DFT results

Compound & Symmetry & Method & Remark & Result \\
\hline
Ti2NiIr & Fm-3m & r²SCAN & - & 3d orbital population per Ti atom (occupied states) 2.9; Ti 3d-band center vs. E_F (occupied states) -2.78 eV; 3d orbital population per Ni atom (occupied states) 8.9; Ni 3d-band center vs. E_F (occupied states) -2.23 eV; 5d orbital population per Ir atom (occupied states) 7.9; Ir 5d-band center vs. E_F (occupied states) -4.14 eV \\
CaNiIrGa2 & I-4m2 & r²SCAN & - & absorption cross section per particle volume (C_abs/V) for a small sphere immersed in water, 400 to 700 nm 20 μm²/μm³; absorption cross section per particle volume (C_abs/V) for a small sphere immersed in water, 700 to 1350 nm 6.7 μm²/μm³ \\
ZrNi9Al2 & P4/mmm & r²SCAN & - & ε″ (interband, 0.5 eV) 39; ε″ (interband, 0.75 eV) 47; ε″ (interband, 1 eV) 44; ε″ (interband, 1.25 eV) 50; ε″ (interband, 1.5 eV) 47; ε″ (interband, 2 eV) 29 \\
Rb2TaPo3O12 & R-3m & r²SCAN & - & EFG V_zz (Rb) -0.23 ×10²¹ V/m²; EFG asymmetry parameter η at the Rb site 0.00; abs(C_Q) for Rb 0.745 MHz; highest Rb NQR frequency 0.373 MHz; EFG V_zz (Ta) -2.36 ×10²¹ V/m²; EFG asymmetry parameter η at the Ta site 0.00 \\
In₃La₂Zn₃ & Pmmm & r²SCAN & - & distance between the nearest zinc and indium atoms 3.11 angstrom; distance between the nearest lanthanum and zinc atoms 3.20 angstrom \\
YMgSe2 & R3m & r²SCAN & - & (ρλ)_max (worst transport axis) 628 ×10⁻¹⁶ Ω m²; spin polarization of the current 22 % \\
Cl₂EuF₂Sr & P4mm & r²SCAN & - & energy above the convex hull 0.0 meV per atom; cohesive energy E_c 4.94 eV per atom; crystallographic density D_x 4.92 g/cm3 \\
H₄KO₅Sb & P1̄ & r²SCAN & - & energy offset between the first and second valence bands 0.11 eV \\
iron palladium (FePd) & Pmma & r²SCAN & - & mean Bader charge on iron atoms 0.62 e; mean Bader charge on palladium atoms -0.62 e \\
TlSrTbBr6 & P-31c & r2SCAN+rVV10 & 4f levels left out & calculated smallest valence-to-conduction band separation at the same k-point 4.20 eV; calculated SOC-corrected band gap 3.80 eV; calculated smallest direct gap including spin–orbit coupling (SOC) 3.86 eV \\
Cu2MnTi3S8 & R-3m & r²SCAN & - & incompressibility 90 GPa \\
MgO₆Ti₂V & R3 & r2SCAN + SOC & - & V orbital moment for magnetization along the c axis -0.028 μB; V orbital moment for magnetization along the a axis -0.026 μB \\